Computed values

## As2SSe2 (space group R-3m), +3% biaxial strain in the (0001) plane
TASK results
calculated band-gap energy: 0.67 eV
experimental value: unstrained As2SSe2 (amorphous): optical gap 1.62 eV (298 K, photon energy where absorption coefficient is about 8 cm-1, optical transmission)

## Sr2P2O7 (space group C2/m), +3.38% shear strain between [001] and [010]
DSH results
calculated band-gap energy: 9.27 eV